Calculated properties

When the gas-phase reaction InMe2(NiPr2) → InHMe2 + iPrN=CMe2 is calculated with transition-state theory on ωB97M-V//PBE0-D3(BJ) (remark: not checked against measurements), the log10 of the high-pressure-limit unimolecular rate constant k∞ in s⁻¹ at 200 °C is -0.5 and the log10 of the high-pressure-limit unimolecular rate constant k∞ in s⁻¹ at 300 °C is 2.0.